With PBE, we obtain for orthorhombic CeNO$_4$ in Cmcm (uniaxial ε_[100] = +3%, ε$_⊥$ = 0) a magnetic moment per atom of 0.17 μ_B/atom.